Computed values

cubic Pt3S4 (Fd-3m) | LAK (remark: doubtful: the k-points may have missed a band edge, or a crossing of bands) | calculated energy band gap 0.1 eV